First-principles data

Task: estimate the DFT (r2SCAN) result for ZnCN₂ (R3̄m).
Answer: D_calc 4.13 g/cm³, E_hull (compound itself excluded from the hull) 52 meV atom⁻¹ and E_coh 4.75 eV atom⁻¹

Task: estimate the DFT (PBE) result for Li2CoSnS4 (Pc).
Answer: D_calc 3.09 g/cm³, E_hull (compound itself excluded from the hull) 73 meV atom⁻¹ and E_coh 3.69 eV atom⁻¹
In the lab, Li2CoSnS4 (Pc) shows a density of 3.139 g/cm³ (monoclinic, calculated from X-ray cell).

Task: estimate the DFT (PBE) result for Nb₅Ni₄As₄ (I4/m).
Answer: D_calc 8.66 g/cm³, E_hull (compound itself excluded from the hull) 0 meV atom⁻¹, E_coh 5.61 eV atom⁻¹ and N(EF) 0.54 per eV per atom

Q: What does r²SCAN+D4 give for HfTeSe (P3m1)?
A: The D_calc is 7.44 g/cm³ and the E_hull (compound itself excluded from the hull) is 8 meV atom⁻¹.

Task: estimate the DFT (PBE) result for PrGa₂ (P6/mmm).
Answer: D_calc 6.69 g/cm³, E_hull (compound itself excluded from the hull) -69 meV atom⁻¹ and N(EF) 0.45 per eV per atom

Task: estimate the r²SCAN+U result for Ni2MnTeO6 (R3).
Answer: D_calc 6.06 g/cm³

Q: What does r²SCAN+rVV10 give for TlGa₂F₇ (C2/m)?
A: The D_calc is 5.66 g/cm³ and the E_coh is 4.21 eV atom⁻¹.

Task: estimate the DFT (r2SCAN) result for AgBI₄ (Cc).
Answer: D_calc 4.45 g/cm³, E_hull (compound itself excluded from the hull) 37 meV atom⁻¹ and E_coh 2.48 eV atom⁻¹

Task: estimate the r²SCAN+U result for Ruddlesden–Popper Sr₃V₂O₇.
Answer: D_calc 5.24 g/cm³ and E_hull (compound itself excluded from the hull) 4 meV atom⁻¹

Task: estimate the DFT (PBE) result for Mn₃FeP₄ (R3).
Answer: D_calc 6.26 g/cm³, E_hull (compound itself excluded from the hull) 153 meV atom⁻¹, E_coh 4.29 eV atom⁻¹ and N(EF) 0.81 per eV per atom

Task: estimate the DFT (r2SCAN) result for U₂MoB₆ (Pbam).
Answer: D_calc 10.80 g/cm³, E_hull (compound itself excluded from the hull) -13 meV atom⁻¹, E_coh 6.57 eV atom⁻¹ and N(EF) 0.45 per eV per atom

Task: estimate the DFT (r2SCAN) result for Ti₃PtN (Pm3̄m).
Answer: D_calc 8.62 g/cm³, E_hull (compound itself excluded from the hull) -28 meV atom⁻¹, E_coh 6.24 eV atom⁻¹ and N(EF) 0.45 per eV per atom

Q: What does DFT (r2SCAN) give for Na₂CoO₃ (Cmme)?
A: The D_calc is 2.69 g/cm³, the E_hull (compound itself excluded from the hull) is 75 meV atom⁻¹ and the E_coh is 3.96 eV atom⁻¹.

Task: estimate the DFT (r2SCAN) result for Y₃BiO₄Br₄ (P4mm).
Answer: D_calc 5.59 g/cm³, E_hull (compound itself excluded from the hull) 5 meV atom⁻¹ and E_coh 5.34 eV atom⁻¹

Task: estimate the r²SCAN+rVV10 result for Cs₂PdI₅Br (Fmm2).
Answer: D_calc 5.14 g/cm³, E_hull (compound itself excluded from the hull) 18 meV atom⁻¹ and E_coh 2.61 eV atom⁻¹

Q: What does r²SCAN+rVV10 give for ordered Cs₀.₅K₀.₅TaSe₃ (Cm)?
A: The D_calc is 5.80 g/cm³, the E_hull (compound itself excluded from the hull) is 5 meV atom⁻¹ and the E_coh is 4.59 eV atom⁻¹.

Q: What does r²SCAN+rVV10 give for CaPbMgCl₆ (P6̄)?
A: The D_calc is 4.12 g/cm³ and the E_coh is 3.71 eV atom⁻¹.

Task: estimate the DFT (PBE) result for LaNbO₄ (I4₁/amd).
Answer: D_calc 4.88 g/cm³, E_hull (compound itself excluded from the hull) 38 meV atom⁻¹ and E_coh 7.07 eV atom⁻¹
Experimentally, LaNbO4 (monoclinic, C2/c) has a density of 5.906 g/cm³ (powder, X-ray density, XRD unit cell).

Task: estimate the DFT (r2SCAN) result for MnPt₃O₆ (Cmmm).
Answer: D_calc 10.72 g/cm³, E_hull (compound itself excluded from the hull) 63 meV atom⁻¹ and E_coh 4.67 eV atom⁻¹

Task: estimate the DFT (r2SCAN) result for Li₃PtSn (R3m).
Answer: D_calc 6.87 g/cm³, E_hull (compound itself excluded from the hull) 4 meV atom⁻¹, E_coh 3.32 eV atom⁻¹ and N(EF) 0.20 per eV per atom

Q: What does r²SCAN+rVV10 give for Fe₂AsSe₃ (C2/m) (spin-unpolarized)?
A: The D_calc is 7.35 g/cm³ and the E_coh is 3.78 eV atom⁻¹.

Task: estimate the r²SCAN+rVV10 result for RbAuCl₂ (I4̄2m).
Answer: D_calc 5.08 g/cm³, E_hull (compound itself excluded from the hull) 36 meV atom⁻¹ and E_coh 3.14 eV atom⁻¹

Q: What does r²SCAN+rVV10 give for BiGaO₃ (Cm)?
A: The D_calc is 8.49 g/cm³ and the E_coh is 4.57 eV atom⁻¹.

Q: What does r²SCAN+rVV10 give for SbTeBr (P3m1)?
A: The D_calc is 5.50 g/cm³, the E_hull (compound itself excluded from the hull) is -26 meV atom⁻¹ and the E_coh is 2.65 eV atom⁻¹.